First-principles data

hybrid DFT (HSE06) run on Ca3WN3 in P63/m, (0001) surface, 10.0 Å film (remark: doubtful: it includes the strain energy of another functional's geometry) finished: surface energy σ = 0.55 J/m^2
hybrid DFT (HSE06) run on (010) monoclinic Ba2HgO2Br2 surface in No. 12, 6.4 Å film finished: surface energy σ = 0.44 J/m^2
hybrid DFT (HSE06) run on (100) tetragonal LaCuIrGe2 surface in No. 119, 6.3 Å film (remark: doubtful: it includes the strain energy of another functional's geometry) finished: surface energy σ = 1.25 J/m^2
HSE03 run on (10-10) hexagonal IrNi5 surface in No. 189, 15.0 Å film (remark: doubtful: it includes the strain energy of another functional's geometry) finished: surface energy σ = 1.40 J/m^2
hybrid DFT (HSE06) run on (11-20) trigonal CsZnInCl6 surface in No. 149, 6.5 Å film finished: surface energy σ = 0.04 J/m^2
DFT (PBEsol) run on (110) monoclinic Ti4Ta2C5 surface in No. 12, 8.8 Å film finished: surface energy σ = 3.23 J/m^2
DFT (PBEsol) run on (110) tetragonal Mg4ZnGa surface in No. 123, 4.6 Å film finished: surface energy σ = 0.78 J/m^2
r2SCAN+rVV10 run on (101) tetragonal Nb4VMn5 surface in No. 123, 8.8 Å film (remark: doubtful: it includes the strain energy of another functional's geometry) finished: surface energy σ = 3.71 J/m^2
DFT (PBEsol) run on (11-20) rhombohedral La2PtPd surface in No. 166, 6.3 Å film finished: surface energy σ = 1.12 J/m^2
DFT (r2SCAN) run on NiCu4 in I4/mmm, (101) surface, 9.9 Å film finished: surface energy σ = 2.03 J/m^2
DFT (PBEsol) run on (100) tetragonal Hf4NbC5 surface in No. 87, 14.5 Å film finished: surface energy σ = 2.69 J/m^2
DFT (PBEsol) run on Li2O in Fm-3m, (311) surface, 9.7 Å film finished: surface energy σ = 1.56 J/m^2